Simulation summary

## reaction Ru(acac)3* → Ru(CH$_3$C(O)CHC(CH$_2$)O)(acac)2* + H* on Ru(0001) precovered with 5.7 NH per nm², 1.59 nm² cell, acac: acetylacetonate
harmonic transition-state theory on optB88-vdW//rev-vdW-DF2 results
remark: the same calculation in rev-vdW-DF2 missed its lab check on clean surfaces' barriers; may be too fast, as any rise to the separated fragments isn't counted
log₁₀ of the forward rate constant k$_f$ (s⁻¹) at 200 °C: 10.6
log₁₀ of the forward rate constant k$_f$ (s⁻¹) at 300 °C: 10.9
log₁₀ of the forward rate constant k$_f$ (s⁻¹) at 400 °C: 11.1

## the reaction Ir(acac)(CO)2* → Ir(CH3C(O)CC(CH3)O)(CO)2* + H* on Ir(111) precovered with 11.2 Al per nm², 1.61 nm² cell, acac: acetylacetonate
harmonic transition-state theory on RPBE//rev-vdW-DF2 results
remark: the surface itself rearranges; a bond is so stretched that an adsorbate may be little more than its pieces; the layer rearranges into a higher form than its reference, and a lower one may exist; it may split as it lands; the barrier may be far too high, as the path may not begin at the reactant's lowest pose; the search may have missed a lower arrangement of the layer; the barrier may be too low, as DFT didn't follow the whole path; may be too fast, as any rise to the separated fragments isn't counted
log₁₀ of the forward rate constant k$_f$ (s⁻¹) at 200 °C: -4.5
log₁₀ of the forward rate constant k$_f$ (s⁻¹) at 300 °C: -1.6
log₁₀ of the forward rate constant k$_f$ (s⁻¹) at 400 °C: 0.5

## the reaction Rh(acac)(cod)* → Rh(acac)* + cod* on Rh(111) precovered with 5.7 CO per nm², 1.57 nm² cell, acac: acetylacetonate, cod: 1,5-cyclooctadiene
harmonic transition-state theory on r²SCAN+rVV10//rev-vdW-DF2 results
remark: the same calculation in rev-vdW-DF2 missed its lab check on clean surfaces' barriers; only an estimate, as no saddle converged; the slab's lower magnetic state isn't used; may be too fast, as any rise to the separated fragments isn't counted
log₁₀ of the forward rate constant k$_f$ (s⁻¹) at 200 °C: -13.5
log₁₀ of the forward rate constant k$_f$ (s⁻¹) at 300 °C: -8.6
log₁₀ of the forward rate constant k$_f$ (s⁻¹) at 400 °C: -5.2
common logarithm of the reaction probability per surface collision from the gas phase at 300 °C, layer blocking not included: 0.0

## bond scission of adsorbed Mo(CH$_2$CHCHCH$_2$)$_2$ that gives Mo(CH$_2$CHCHCH$_2$)(CH$_2$CHCCH$_2$)* and H* on molybdenum (110)
harmonic transition-state theory on RPBE//rev-vdW-DF2 results
log₁₀ of the forward rate constant k$_f$ (s⁻¹) at 200 °C: 7.5
log₁₀ of the forward rate constant k$_f$ (s⁻¹) at 300 °C: 8.5
log₁₀ of the forward rate constant k$_f$ (s⁻¹) at 400 °C: 9.2
log10 of the reverse rate constant in s⁻¹ at 300 °C, per site at unit coverages: 6.0